Calculated properties

Calculations on migration of Pt atoms through the bulk copper lattice with RPBE (remark: the same calculation in r2SCAN missed its lab check) yield a migration barrier of the Pt_Cu–V_Cu complex of 1.09 eV.